DFT results

[DFT-r2SCAN] a-InGaZnO4 (cooling rate 270 K/ps), In atom (bonded to 6 O; 3.31 Å from the defect) at interstitial H (charge -1; as H on metal; nearest metals Zn at 1.7 Å, In at 1.8 Å, Ga at 2.5 Å, Zn at 3.3 Å and Zn at 3.3 Å) (remark: such values missed their lab check, which had only other elements; a learned potential made the glass; usually not the lowest form at this charge): ¹¹⁵In C_Q = -147 MHz, electric-field-gradient (EFG) asymmetry η = 0.34